formula	space group	functional	result
FIPu	No. 129	r2SCAN+rVV10	electronic density of states at the Fermi level N(E_F) 0.71 per eV per atom
GdO2Y	No. 194	r²SCAN	average volume of gadolinium atoms by Bader partitioning 28.4 Å³; average volume of yttrium atoms by Bader partitioning 13.1 Å³; average volume of oxygen atoms by Bader partitioning 15.9 Å³